## Ga2CuAgTe3S in Cm, monoclinic
DFT (PBEsol) results
ΔHf: -0.27 eV atom⁻¹

## CsCl2 in C2/m, monoclinic
PET-OMat-S (machine-learned potential) results
lowest Γ-point phonon frequency excluding acoustic modes (imaginary reported as negative): 21.38 1/cm

## SnTiZrS6 in P3m1, trigonal, +1% strain applied along the [11-20] axis
r2SCAN+D3(BJ) results
average transverse strain: -0.187 %

## Ni5PdB6 in Cm
DFT (PBEsol) results
average DOS within approximately ±0.4 eV of the Fermi level: 0.311 states/eV per atom
G_Hill: 74.09 GPa
Young's modulus E in the Hill approximation: 198.2 GPa
Hill-averaged Poisson ratio: 0.337
longitudinal sound velocity vl (polycrystalline): 6.500 km/s
vt (polycrystal): 3.220 km/s

## Cu9Au2Pt in P-3m1, trigonal
MACE-MPA-0 (machine-learned potential) results
lowest Γ-point phonon frequency excluding acoustic modes (imaginary reported as negative): 63.45 1/cm

## GaYCO in R-3m, rhombohedral, -3% strain applied along the [1-100] axis
hybrid DFT (HSE06) results
calculated Eg (direct): 2.424 eV

## BeGeAs2 in I-42d
GW (G₀W₀@r2SCAN) results
calculated Eg (direct): 1.758 eV

## Sc2SiGeO7 in Cm, monoclinic, (001) in-plane biaxial strain of -2.25%
DFT (r2SCAN) results
strain-induced change in total energy: 7.649 meV atom⁻¹
⟨σ∥⟩ (tension positive): -4.519 GPa